DFT results

We ran ωB97M-V/SMD//B3LYP-D4 on the aqueous first transition state for cleaving the In-P bond of In(OH)2(H2O)-PH2 (an InP cluster) by acid hydrolysis involving H3O⁺ (6 further explicit waters, etchant at 1 mol/L, hydrolysis; at this point: H transfer) and found that its In-P Wiberg bond order (bond to the leaving group) is 0.73, its intrinsic atomic orbital charge on the central In is 1.42 e and its intrinsic atomic orbital charge on the leaving P is -0.03 e.